Nb₂EuRbO₆ (Fm-3m, No. 225) was studied in DFT (r2SCAN), where its mass per unit volume equals 6.57 g/cc, its energy relative to the most stable decomposition products equals 9 meV/atom, its E_coh per atom equals 6.20 eV/atom and its density of states at the Fermi energy equals 0.23 per eV per atom.
Within a study of an altermagnet's splitting in HSE06 (with r2SCAN+U's k-mesh correction), Mo₂BrF₅ (I4₁md, No. 109) is found to have a HSE06-calculated average altermagnetic (AM) splitting of opposite-spin bands of 0.053 eV.
ZrGaZnN₃ (R3m, No. 160) was studied in r2SCAN+rVV10, where its mass per unit volume equals 6.23 g/cc, its energy relative to the most stable decomposition products equals 16 meV/atom and its E_coh per atom equals 5.19 eV/atom.
CuOs₉ (P-6m2, No. 187) was studied in DFT-PBE, where its average volume per atom equals 14 Å3/atom.